Simulation summary

## monoclinic HfO2 (P21/c), Nb on Hf's site next to interstitial O, charge 0, spin 1/2, about C1 symmetry, nucleus: Hf with 7 O at 2.05 to 2.26 Å, 3.12 Å from the atom with the most spin
HSE06 hybrid DFT results
remark: this charge is never the stable one; the isotropic part lacks core polarization
principal component of A(¹⁷⁷Hf) with the smallest absolute value: -10.1 MHz
¹⁷⁷Hf principal hyperfine coupling constant (middle by magnitude): -10.4 MHz
¹⁷⁷Hf A-tensor eigenvalue of largest magnitude: -11.3 MHz

## α-cristobalite SiO₂(101) with 4.9 Q³ silanols/nm², C atom (in C5H14OSbSeSi; bonded to 3 H and C) of the adsorbed product of the step O-Sb(OEt)2* + Se(SiMe3)2 → O-Sb(OEt)(Se(SiMe3))* + SiMe3(OEt) (earlier: Sb(OEt)3 binds at O-H and loses OEt as EtOH), coverage 0.61 per nm²
HSE06 ΔSCF on r2SCAN+rVV10 geometries results
remark: its lab check passed, but had no case like this; the product may have lower forms; less sure, as electrons probably drifted into a level that the hole pulls down
E_B(C 1s) (adsorbate-free surface E_vac = 0, calibrated to one experimental line): 290.26 eV